Calculated properties

formula, space group, functional, remark, "E_mix (ref. Li₂S and K₂S, both Fm3̄m) [meV/atom]"
cubic K₃Li₅S₄ (potassium lithium sulfide), P4̄3m, PET-OMAD-S (machine-learned potential), doubtful: the cell and its end members may not have kept one structure, 218.6
KLiS, F-43m, r2SCAN meta-GGA, doubtful: it includes the strain energy of another functional's geometry, 258.4
cubic K₇LiS₄ (potassium lithium sulfide), P4̄3m, DFT (PBEsol), doubtful: the cell and its end members may not have kept one structure, 71.18